compound; system; functional; remark; energy of the crystal that it was cut from relative to the bulk monoclinic (P21/c) phase [meV per cation]
a free-standing (101) film of 8 cation layers cut from tetragonal (P42/nmc) Hf0.5Zr0.5O2; indexed on a 3.6 × 3.6 × 5.2 Å cell, Hf and Zr in alternate planes, with 4 × (O replaced by 2 F) on each face per 45 Å² cell; one-shot HSE06 on r2SCAN+rVV10 orbitals and geometries; not checked against measurements; 125.9
c-ZrO2 (110) slab in vacuum (Fm-3m, 5 cation layers); bare, held to its symmetry; r2SCAN on r2SCAN+rVV10 geometries; not checked against measurements; 167.6
Pca2_1 HfO2 (100) slab in vacuum (6 cation layers); polar axis c, with 2 NH3 taken up on each face per 25 Å² cell; r2SCAN+rVV10; not checked against measurements; 44.8